{"formula": "Al6Re", "sg": "No. 63", "case": "0.2 at.% excess Re", "xc": "RPBE + dilute-defect thermodynamics", "remark": "the same calculation in r2SCAN missed its lab check on diffusion in compounds; a lower path may exist; may depend on the cell's size", "effective activation energy at 300 °C of diffusion by the divacancy, formation plus migration (along b) [eV]": 6.45}